First-principles data

| compound | case | theory | remark | molar reaction entropy Δ_rS at T = 298 K and p = 1 bar [J/(mol K)] | ΔZPVE from reactants to products [kJ/mol] |
|---|---|---|---|---|---|
| gas-phase proton-transfer reaction SiCl(CH3)3 + CH3CH2OH → SiCl(CH3)2(OCH2CH3) + CH4 | - | ωB97X-D3(BJ) | - | -17.3 | -1.9 |
| gas-phase proton-transfer reaction Pt(CH3)2(CO)2 + HCOOH → Pt(HCOO)(CH3)(CO)2 + CH4 | - | ωB97X-D3(BJ) | - | -39.1 | -3.2 |
| the gas-phase ligand exchange Ir(acac)(CO)2 + TiCl4 → IrCl(CO)2 + Ti(acac)Cl3 | acac: acetylacetonate | ωB97X-D3(BJ) | - | 32.7 | -3.5 |
| the gas-phase insertion HfF4 + SiHCl → Hf(SiHClF)F3 | - | ωB97X-D3(BJ) | an atom bridges the metal and another atom in the product | -145.6 | 10.3 |
| the gas-phase protolysis Ir(Me-amd)(CO)2 + CH3OH → Ir(CH3O)(CO)2 + HMe-amd | HMe-amd: N,N'-dimethylacetamidine, Me-amd: N,N'-dimethylacetamidinate | ωB97X-D3(BJ) | - | 25.3 | 2.1 |